When Tl2ReCl2Br4(001) in C2/m (11.8 Å film) is calculated with hybrid DFT (HSE06) (remark: not the ground state), the nearest-neighbor distance averaged over all atoms is 2.627 Å, the slab thickness d between the centres of the outermost atoms is 9.055 Å and the shortest nearest-neighbor distance is 2.344 Å.